Simulation summary

Crystal & Space group & Method & Doping-limit window width [eV] \\
\hline
Al2Mg2NaSbTe4 & C2, monoclinic & derived from HSE06, and from the study of doping limits (r2SCAN+rVV10, against HSE06's band edges) & 0.77 \\
In2BeMg3Li2Te8 & C2, monoclinic & derived from HSE06, and from the study of doping limits (r2SCAN+rVV10, against HSE06's band edges) & 0.55 \\
Al5GaZn3Se10S2 & C2, monoclinic & derived from HSE06, and from the study of doping limits (r2SCAN+rVV10, against HSE06's band edges) & 0.43 \\
Cd5HgLi12S12 & Cmm2, orthorhombic & derived from HSE06, and from the study of doping limits (r2SCAN+rVV10, against HSE06's band edges) & 0.53 \\
ZnHgMg30Se32 & Pm-3m, cubic & derived from HSE06, and from the study of doping limits (r2SCAN+rVV10, against HSE06's band edges) & 1.09 \\
Al2Mg5Te4Se4 & I-4m2, tetragonal & derived from HSE06, and from the study of doping limits (r2SCAN+rVV10, against HSE06's band edges) & 1.14 \\
CaAlSnN3 & R3m & derived from HSE06, and from the study of doping limits (r2SCAN, against HSE06's band edges) & 1.35 \\
Al2MgSiP4 & Pmn2_1, orthorhombic & derived from HSE06, and from the study of doping limits (r2SCAN, against HSE06's band edges) & 1.12 \\
Ga2Zn2S5 & P1, triclinic & derived from HSE06, and from the study of doping limits (r2SCAN, against HSE06's band edges) & 0.48 \\
Al4ZnP2Se4 & C222, orthorhombic & derived from HSE06, and from the study of doping limits (r2SCAN, against HSE06's band edges) & 1.50 \\
wurtz-kesterite SnZnLi2S4 & - & derived from HSE06, and from the study of doping limits (r2SCAN, against HSE06's band edges) & 1.51 \\
Mg2Li2SiTeS4 & Imm2, orthorhombic & derived from HSE06, and from the study of doping limits (r2SCAN, against HSE06's band edges) & 1.26 \\
CuP15 & P21/c & derived from HSE06, and from the study of doping limits (r2SCAN, against HSE06's band edges) & 0.88 \\
Li4MgN2 & P63mc & derived from HSE06, and from the study of doping limits (r2SCAN, against HSE06's band edges) & 0.86 \\
Sn2MgO3 & Pnma, orthorhombic & derived from HSE06, and from the study of doping limits (r2SCAN, against HSE06's band edges) & 1.32 \\
AgZn2GaO4 & I-42m & derived from HSE06, and from the study of doping limits (r2SCAN, against HSE06's band edges) & 0.59 \\
LiP3H2 & P21/c & derived from HSE06, and from the study of doping limits (r2SCAN, against HSE06's band edges) & 1.40 \\
Ge8Te7Se & R3m, rhombohedral & derived from HSE06, and from the study of doping limits (r2SCAN+rVV10, against HSE06's band edges) & 0.56 \\
Li2ZnGeSe4 & I-4 & derived from HSE06, and from the study of doping limits (r2SCAN+rVV10, against HSE06's band edges) & 1.27 \\
Al2MgGeP4 & I-4, tetragonal & derived from HSE06, and from the study of doping limits (r2SCAN, against HSE06's band edges) & 0.34 \\
defect chalcopyrite Ga2ZnSe4 & - & derived from HSE06, and from the study of doping limits (r2SCAN+rVV10, against HSE06's band edges) & 1.41 \\
MgLiGeSe3 & P-31m, trigonal & derived from HSE06, and from the study of doping limits (r2SCAN, against HSE06's band edges) & 1.00 \\
Cu2SrK2Ge2Se6 & C2, monoclinic & derived from HSE06, and from the study of doping limits (r2SCAN+rVV10, against HSE06's band edges) & 0.59 \\
Rh2O3(II)-type Ga2O3 & - & derived from HSE06, and from the study of doping limits (r2SCAN, against HSE06's band edges) & 3.11 \\
Ca3Si2Te6 & P-31c & derived from HSE06, and from the study of doping limits (r2SCAN, against HSE06's band edges) & 1.01 \\
Al3SbTe3 & P2_1, monoclinic & derived from HSE06, and from the study of doping limits (r2SCAN+rVV10, against HSE06's band edges) & 0.81 \\
TiLi3NaTeSe3 & Pnma, orthorhombic & derived from HSE06, and from the study of doping limits (r2SCAN+rVV10, against HSE06's band edges) & 0.87 \\
Al2CuLiGe4N8 & P1, triclinic & derived from HSE06, and from the study of doping limits (r2SCAN, against HSE06's band edges) & 0.92 \\
anosovite-type Ta3N5 & - & derived from HSE06, and from the study of doping limits (r2SCAN, against HSE06's band edges) & 1.48 \\
La3TlO6 & Ia-3, cubic & derived from HSE06, and from the study of doping limits (r2SCAN, against HSE06's band edges) & 0.32 \\
VZn2N3 & Cmc2_1, orthorhombic & derived from HSE06, and from the study of doping limits (r2SCAN, against HSE06's band edges) & 1.71 \\
MgSc8S14H6Se2 & C2, monoclinic & derived from HSE06, and from the study of doping limits (r2SCAN, against HSE06's band edges) & 0.53 \\